orthorhombic TaAu (space group Cmme, orthorhombic) by PBEsol → frequency of the lowest Γ-point optical mode (negative values denote imaginary frequencies) 46.28 cm-1
orthorhombic Li4NiN2 (space group Immm, orthorhombic) by PBEsol (remark: not the ground state) → mean atomic volume 12.1 Å3/atom
FeZnTi2O6 (space group R3) by PET-OMat-S (machine-learned potential) → K_0 164 GPa
tetragonal Sc4HfTaCo6 (space group I4/mmm, tetragonal) by AM05 (remark: doubtful: it includes the strain energy of another functional's geometry) → formation energy per atom -0.31 eV/atom
BeCdSnO4 (space group I-4) by DD-RSH-CAM → theoretical lowest direct bandgap 4.572 eV
tetragonal Mg4LaIn3 (space group P4/mmm, tetragonal) by PET-OMat-S (machine-learned potential) → mean atomic volume 26.7 Å3/atom
AgCu2MnSe4 (space group Fmm2) by PBEsol+DMFT → largest persistent d-electron local moment in the paramagnet 3.483 μ_B, largest instantaneous d-shell magnetic moment 3.716 μ_B
orthorhombic Zr4As3O (space group Cmmm, orthorhombic) by r²SCAN → mean atomic volume 18.4 Å3/atom
monoclinic C10H10Br6IN2P (space group C2/m, monoclinic) by r²SCAN+D4 → effective mass of electrons 0.82 m0
orthorhombic Al3In3P2N3Sb (space group Pmm2, orthorhombic) by HSE06 → theoretical bandgap 0.00 eV
tetragonal AgSbF4 (space group P4/mmm, tetragonal) by r²SCAN → harmonic average of the effective mass of holes over crystal directions 1.634 m0, median photon energy of the optical transitions 7.667 eV
PtIn7 (space group Fm-3m) by MACE-MPA-0 (machine-learned potential) → mean atomic volume 24.4 Å3/atom
NbSBr2 (space group C2) by PET-OMAD-S+D3(BJ) (machine-learned potential) (remark: doubtful: it relaxed to a cell whose proportions differ from the given one's by over 8%) → formation energy per atom -1.03 eV/atom
orthorhombic TbNiC2 (space group Amm2, orthorhombic) by PBEsol → formation energy per atom -0.39 eV/atom
ZnTl3AsSe4 (space group P1) by r²SCAN → effective mass of electrons 0.06 m0
trigonal BaMg2P2O8 (space group P-3, trigonal), (0001)-plane biaxial strain: -3%, cell clamped out of plane by PBEsol → effective mass of electrons 0.51 m0
1T''-VTe2 (space group C2/m, monoclinic), biaxially strained by +1% in the (010) plane by rev-vdW-DF2 → theoretical bandgap 0.00 eV
orthorhombic PtZn7Cd (space group Fmm2, orthorhombic) by PBEsol → frequency of the lowest Γ-point optical mode (negative values denote imaginary frequencies) 65.69 cm-1
tetragonal Au4Ge (space group I-42m, tetragonal) by r²SCAN → density of states N(E) averaged over approximately E_F ± 0.2 eV 0.112 states/eV per atom
D019 WCo3 by r²SCAN → theoretical bandgap 0.00 eV
MnO (space group Cm), at 2 GPa by r²SCAN → total magnetic moment per atom 0.00 μ_B/atom
monoclinic Al6N2P3Sb (space group Pm, monoclinic) by r²SCAN → density of states N(E) averaged over approximately E_F ± 0.4 eV 0.077 states/eV per atom
orthorhombic YLu2Sc3Pd6 (space group Immm, orthorhombic), +0.5% [001] uniaxial strain by r²SCAN → cell parameter a 4.762 Å, length of lattice vector b 6.728 Å, unit-cell edge length c 14.39 Å, density ρ 8.731 g/cc, average nearest-neighbor distance ⟨d_NN⟩ 2.889 Å, minimum first-shell coordination distance d_min of Y 2.945 Å
cubic BaFeO3 (space group Pm-3m), +2.4% uniaxial strain along [001], other dimensions held by LDA → density of states N(E) averaged over approximately E_F ± 0.2 eV 0.238 states/eV per atom, degree of spin polarisation around E_F -16.59 %, maximum local spin moment 2.891 μ_B
tetragonal U3Si2Ge2 (space group I4/mmm, tetragonal) by MACE-MPA-0 (machine-learned potential) (remark: without LO-TO splitting) → ω_max(Γ) 324 cm-1
trigonal CoGe4 (space group P3121, trigonal) by SevenNet-0 (machine-learned potential) → Hill-averaged shear modulus G_H 21.10 GPa, E_Hill 58.72 GPa, second-order elastic constant C11 112.8 GPa, second-order elastic constant C12 72.44 GPa, second-order elastic constant C13 79.19 GPa, second-order elastic constant C33 130.6 GPa
trigonal Li2ThN2 (space group P-3m1, trigonal) by HSE06 → theoretical lowest direct bandgap 3.445 eV, Hill-averaged shear modulus G_H 68.24 GPa, E_Hill 173.1 GPa, second-order elastic constant C11 255.0 GPa, second-order elastic constant C12 82.25 GPa, second-order elastic constant C13 64.94 GPa
triclinic PdS2Cl6 (space group P-1, triclinic) by r²SCAN+rVV10 → theoretical lowest direct bandgap 1.692 eV
monoclinic TiWNiAl5 (space group P2, monoclinic) by HSE03 → density of states N(E) averaged over approximately E_F ± 0.2 eV 0.427 states/eV per atom
monoclinic ordered GeTe0.5S1.5 (space group C2, monoclinic) by PBEsol → lowest photon energy hν with α ≥ 10 μm⁻¹ 2.034 eV, reflectivity at 589 nm 34.05 %, n(589 nm) 3.697, k (589 nm) 0.600, n(193 nm) 1.954, k (193 nm) 1.918
Zn3Al2S5Se (space group R3), +3% biaxial strain in the (0001) plane by PBEsol → harmonic average of the effective mass of holes over crystal directions 1.288 m0, median photon energy of the optical transitions 5.942 eV, E_strained − E_unstrained 10.12 meV/atom, mean in-plane stress σ_∥ (positive = tensile) 2.692 GPa
Fe3CoPt4 (space group C2/m) by r²SCAN → total magnetic moment per atom 1.61 μ_B/atom